When Tl2Ca2SnS4 in P-3m1 is calculated with r2SCAN+rVV10, the formation energy from the elements is -1.31 eV/atom.
We ran GGA-PBE on NaB2F7 in C2 and found that its formation energy from the elements is -2.89 eV/atom.
We ran r2SCAN+rVV10 on ThBi2O4F2 in I4_1/amd and found that its formation energy from the elements is -2.63 eV/atom.
When ScTi4C4N in I4/mmm is calculated with r²SCAN, the formation energy from the elements is -1.18 eV/atom.
When Cr2CsOS2 in Pmma is calculated with r2SCAN+rVV10, the formation energy from the elements is -1.51 eV/atom.
When Ni3Na2S4 in Fmmm is calculated with r²SCAN, the formation energy from the elements is -0.74 eV/atom.
When MoP3S2 in P-3m1 is calculated with r2SCAN+rVV10, the formation energy from the elements is -0.47 eV/atom.
We ran GGA-PBE on silver perrhenate (AgReO4) in I4_1/a and found that its formation energy from the elements is -1.29 eV/atom. Experiment gives AgReO4 (I41/a) a formation enthalpy of -176 kcal/mol (298 K).
We ran r2SCAN+rVV10 on MoTaTe4 in Pmn2_1 and found that its formation energy from the elements is -0.36 eV/atom.
When VPdS2 in P6_3/mmc is calculated with r²SCAN, the formation energy from the elements is -0.83 eV/atom.
When gadolinium oxyselenide (Gd2O2Se) in P-3m1 is calculated with r²SCAN, the formation energy from the elements is -3.34 eV/atom.
When dichromium pentoxide (Cr2O5) in Pmmn is calculated with r2SCAN+U, the formation energy from the elements is -1.71 eV/atom.
We ran r²SCAN on Re3Ni3B2P in P-62m and found that its formation energy from the elements is -0.29 eV/atom.
When AgCsP2S6 in C2 is calculated with r2SCAN+rVV10, the formation energy from the elements is -0.54 eV/atom.
We ran r2SCAN+rVV10 on La3PI3 in P-31m and found that its formation energy from the elements is -1.61 eV/atom.
When TiSrLi2Se4 in Fddd is calculated with GGA-PBE, the formation energy from the elements is -1.37 eV/atom.
We ran r2SCAN+D4 on Nb2Ti4Te6Se3 in Cm and found that its formation energy from the elements is -0.86 eV/atom.
When chalcopyrite cadmium germanium phosphide is calculated with r2SCAN+D4, the formation energy from the elements is -0.17 eV/atom. Measurements on it find a formation enthalpy of -97.2 kJ/mol.
We ran r²SCAN on CdVF4 in P21/c and found that its formation energy from the elements is -2.75 eV/atom.
We ran GGA-PBE on NiS3 in P2_1/m and found that its formation energy from the elements is -0.12 eV/atom.
When YPaB8 in Cmmm is calculated with r²SCAN, the formation energy from the elements is -0.64 eV/atom.
When BiOsHfLi in F-43m is calculated with GGA-PBE, the formation energy from the elements is -0.16 eV/atom.
We ran PBE+U on MnCuK2F6 in P4/mbm and found that its formation energy from the elements is -2.71 eV/atom.
We ran r²SCAN on BiTl2KF6 in Fm-3m and found that its formation energy from the elements is -2.32 eV/atom.